DFT results

At the r2SCAN+rVV10 level, trimethylgallium adsorbed on amorphous SiO2 surface bearing 4.1 OH groups per nm² (1.45 nm² cell) (remark: one patch of a glass that a learned potential made; the slab has a lower form) shows a shortest distance from the molecule's Ga to the surface's O of 2.28 Å and a net Bader charge of the adsorbed molecule of 0.02 e.